Computed values

r²SCAN predicts that ZnRbP (space group P-6m2) has a mean electron effective mass of 0.18 electron masses.
In experiments on FeBr3 (hexagonal, R-3) at ambient pressure, the density is 4.5 g/cm³. In experiments on FeBr3 (α-TiCl3 type, R-3) at ambient pressure, a = 6.42, c = 18.4 Å (X-ray diffraction). r2SCAN+rVV10 predicts that FeBr$_3$ (space group R-3) (at 2 GPa) has a lattice constant a of 6.281 Å, a lattice constant c of 17.50 Å, a density of 4.924 g/cm³, a mean distance to the nearest neighbour of 2.516 Å, a shortest distance from Fe to its first shell of neighbours of 2.516 Å and a longest distance from Fe to its first shell of neighbours of 2.519 Å.
HSE predicts that LiScBi2O6 (space group R3) has a calculated band gap of 2.3 eV.
MS-B86bl gives Al$_2$Ga$_2$NP$_3$ (space group P3m1) a formation energy of -0.4 eV per atom.
PBEsol+D3(BJ) predicts that Sn$_3$S$_2$Se$_4$ (space group P-3m1) (P-3m1 order with 17% unlike pairs) (remark: doubtful: it includes the strain energy of another functional's geometry) has an energy relative to the P-3m1 order with 33% unlike pairs of -0.259 meV/atom.
MS1 predicts that Ni$_2$Au$_3$Ba (space group P6/mmm) has a calculated band gap of 0.0 eV.
PET-MAD-S 1.6+D3(BJ) (machine-learned potential) gives C$_2$H$_6$N$_4$Se$_2$ (space group P2$_1$/c) (at 3 GPa) (remark: without LO-TO splitting) a highest zone-center phonon frequency of 3314 cm⁻¹.
HSE gives IrMoTaV (space group F-43m) a volume of 15 Å³ per atom.
PET-OMAD-S (machine-learned potential) predicts that Ag$_3$Au (space group Pmm2) has a formation energy of 0.0 eV per atom.
MACE-MPA-0 (machine-learned potential) gives Al$_3$Co$_2$ (space group P-3m1) a volume of 14 Å³ per atom.
GGA-PBEsol gives LaRhNiSnSb (space group P4/nmm) (-3% biaxial strain in the (100) plane, other dimensions held) a density of states within about 0.2 eV of the Fermi level of 0.558 states/eV per atom, an energy relative to the unstrained cell of 34.58 meV/atom and a mean in-plane stress, positive in tension of -9.846 GPa.
GW (G₀W₀@r2SCAN) gives C$_4$H$_3$F$_2$N (space group Pbca) a calculated band gap of 6.2 eV.
r²SCAN gives ordered Cd$_{0.25}$Zn$_{0.75}$S (space group P-4m2) a volume of 21 Å³ per atom.
GAM gives Ru$_4$MoGe$_3$ (space group I4/mmm) a formation energy of -0.3 eV per atom.
DFT-LDA gives Sn$_3$Pb$_3$S$_4$Se$_2$ (space group P3m1) (remark: doubtful: it includes the strain energy of another functional's geometry) a formation energy of -0.5 eV per atom.
GGA-PBEsol predicts that AlFeNaH$_6$ (space group P312) (-1.5% biaxial strain in the (0001) plane) has an energy relative to the unstrained cell of 2.730 meV/atom and a mean in-plane stress, positive in tension of -2.932 GPa.
GGA-PBEsol predicts that Ru$_9$O$_{10}$ (space group P-1) (remark: without LO-TO splitting) has a highest zone-center phonon frequency of 640 cm⁻¹.
r²SCAN predicts that CS14 (space group R-3m) (-1.5% biaxial strain in the (0001) plane) has a hole mass (harmonic mean over directions) of 3.069 m_e.
OFR2 predicts that CrRbSe$_2$ (space group R-3m) has a net magnetic moment of 0.8 μB per atom.
MACE-MPA-0 (machine-learned potential) predicts that Zr3Ru3Ge2Si (space group P-62m) has a volume of 16 Å³ per atom.
GGA-PBEsol predicts that As3NbO7 (space group C2221) has a density of 5.027 g/cm³, a mean distance to the nearest neighbour of 1.891 Å, a lattice constant a of 7.170 Å, a lattice constant b of 10.96 Å, a lattice constant c of 7.222 Å and a mean distance from the As site to its first shell of neighbours of 2.370 Å.
r2SCAN+rVV10 predicts that gray As (+4.5% uniaxial strain along [11-20], other dimensions held) (remark: doubtful: the k-mesh, or the interpolation on it, may be too coarse) has a density of states within about 0.2 eV of the Fermi level of 0.086 states/eV per atom.
vdW-DF3-opt2 gives CGa$_4$Cl$_6$O (space group R3m) (at 1 GPa) a calculated band gap of 2.4 eV.
PET-OMAD-S (machine-learned potential) predicts that In5As2Sb3 (space group Imm2) has a volume of 32 Å³ per atom.